DFT results

Compound, System, Theory, Strain energy per atom [meV per atom], Average of the two in-plane principal stresses (tension taken as positive) [GPa]
rhombohedral CuO₂Sc, +1.5% biaxial strain parallel to (0001), PBEsol+U, 3.716, 3.361